Calculated properties

TiMnP (P-62m, No. 189)
functional: r²SCAN
mean Bader charge (Ti): 1.38 e
mean Bader charge (Mn): 0.24 e
mean Bader charge (P): -1.62 e

ZrTi2Ga2 (P4/mbm, No. 127)
functional: r²SCAN
electrons per atom (filled shells, Ga 4p): 2.5
band centre from the Fermi level (filled shells, Ga 4p): -2.54 eV

YZr2Cu4Si4 (Immm, No. 71)
functional: r²SCAN
mean interband ε2 from 800 to 2500 nm: 22

Pt2AgAu (R-3m, No. 166)
functional: HSE06
computed band gap: 0.00 eV

LaIrPtAl2 (P4/nmm, No. 129)
functional: r²SCAN
volume: 19.1 Å³/atom

GaVO3 (P21/m, No. 11)
functional: r2SCAN+U shifted to the HSE06 gap
refractive index at long wavelengths: 1.96
electronic permittivity: 3.85
refractive index at 589 nm: 2.00
birefringence at long wavelengths: 0.068
birefringence at 589 nm: 0.077
Abbe number: 31

CrNi9Sb2 (P4/mmm, No. 123)
functional: r²SCAN
nearest neighbours (Cr–Ni): 2.49 Å
nearest neighbours (Ni–Ni): 2.49 Å
nearest neighbours (Ni–Sb): 2.58 Å

Rb2WI2Br4 (I4/mmm, No. 139)
functional: r2SCAN+U+rVV10
nearest neighbours (W–Br): 2.54 Å
nearest neighbours (W–I): 2.80 Å
nearest neighbours (Rb–I): 3.74 Å

Ba2LaS3 (C2/m, No. 12)
functional: r2SCAN+rVV10
wavelength (dip in reflectance): 620 nm
reflectance (dip in reflectance): 5 %

CsBaAs3 (C2/m)
functional: r2SCAN+rVV10 shifted to the HSE06 gap
refractive index at long wavelengths: 2.77
electronic permittivity: 7.67
refractive index at 589 nm: 2.99
birefringence at long wavelengths: 0.355
birefringence at 589 nm: 0.579
onset of direct absorption at 1 per μm: 1.22 eV

FeAu5 (C2/m)
functional: r²SCAN
mean Bader charge (Fe): 0.88 e
mean Bader charge (Au): -0.18 e

SrAgZn2Al (Imm2, No. 44)
functional: r²SCAN
states at the Fermi level per eV per atom of its element (Sr 4d): 0.82
states at the Fermi level per eV per atom of its element (Ag 4d): 0.053
states at the Fermi level per eV per atom of its element (Zn 3d): 0.009
states at the Fermi level per eV per atom of its element (Al 3p): 0.63

ErNi2B2 (C2/c, No. 15)
functional: r²SCAN
mean Bader charge (Er): 1.69 e
mean Bader charge (Ni): -0.32 e
mean Bader charge (B): -0.53 e

BaPdCu5P2 (P4/mmm, No. 123)
functional: r²SCAN
mean interband ε2 from 800 to 2500 nm: 17

Sn3As2P (I4/mmm, No. 139)
functional: r²SCAN
colour CIELAB (L*): 89
colour CIELAB (a*): -2
colour CIELAB (b*): 1
colour CIELAB (C*): 2

TlInS (P21/m, No. 11)
functional: HSE06
computed least direct gap: 0.47 eV
computed band gap with spin-orbit coupling: 0.18 eV
computed least direct gap with spin-orbit coupling: 0.46 eV